AuCuAlInTe4 in C2 by PET-OMat-S (machine-learned potential) -> ΔH_mix relative to AuCuIn2Te4 (I-4) and AuCuAl2Te4 (I-4) 4.904 meV/atom
Ta4WSe10, substitutional Sb on the Ta site (site 4 of 4) in a sheet, substituted fraction x = 1/8 by DFT-r2SCAN -> work function Φ 5.5 eV
Sc6PtTe2 in P-62m, (10-10) surface, 6.7 Å film by r²SCAN+SOC -> work function Φ 3.3 eV
Cd4Zn3S5Te2 in R3m, neutral vacancy on the S sublattice (site 3 of 5), supercell size: 42 atoms by DFT-HSE06 -> computed E_gap (HOMO-LUMO) 0.133 eV
Mn2FePdNi2 in P4mm, (110) slab, 7.7 Å thick film by DFT-HSE06 (remark: doubtful: the cells may be in different spin or electronic states, so their differences needn't come from the stated change) -> work function Φ 4.1 eV
AlIn3S4 in Pm by DFT-r2SCAN (remark: doubtful: it relaxed to a cell whose proportions differ from the given one's by over 8%) -> hole effective mass m_h* harmonically averaged over directions 0.818 m_0, Hill shear modulus 18.77 GPa, isotropic Young's modulus in the Voigt–Reuss–Hill (VRH) scheme 45.04 GPa, largest normal-mode wavenumber at the simulation cell's Brillouin-zone center 424.2 cm^-1, ΔH_mix relative to InS (Pnnm) and AlS (Pnnm) 5.439 meV/atom, Poisson's ratio ν_H in the Hill approximation 0.200
marcasite-type OsTe2, (010) slab, 6.4 Å thick film by DFT-HSE06 -> CBM depth below vacuum 4.6 eV
Ti4Ru5Ga in P4/mmm, (110) slab, 4.3 Å thick film by DFT-HSE06 -> computed E_g 0.0 eV
NaBeSb in P63/mmc, (11-20) slab, 4.1 Å thick film by TASK -> CBM depth below vacuum 1.8 eV
KVCl6 in F-43m, neutral vacancy on the K sublattice, 32-atom supercell, elemental reference states by DFT-PBEsol -> formation energy 4.8 eV
Zr4O in R-3 by DFT-PBEsol -> DOS near E_F (about ±0.4 eV) 0.698 states/eV per atom
SrSn2Te3 in P-3m1 by HISS -> computed E_g 1.2 eV